| Compound | Space group | Functional | Remark | Excess enthalpy over a mechanical mixture of P-62m LiLuZn and P-62m LiLuAg [meV atom⁻¹] |
|---|---|---|---|---|
| Li-Lu-Zn-Ag compound Li3Lu3ZnAg2 | P-6, No. 174 | vdW-DF-cx | doubtful: it includes the strain energy of another functional's geometry | 1.882 |